reconstruction of clean monoclinic HfO2(001) in which 2 Cl were then put in place of O at 5.7 per nm², recoil ejection of HfCl4 from the surface, kick along the outward normal to the group HfCl4 as a whole with ligands that it shared with its neighbours, which has 2 Hf-O and 3 Cl-Hf bonds to the surface and whose Hf lies 2.26 Å below the highest atom, 1.06 nm² cell at 0 K by DFT-r2SCAN (remark: not checked against measurements) -> frozen-atom removal energy (to take neutral HfCl4 far away with every atom frozen) 8.60 eV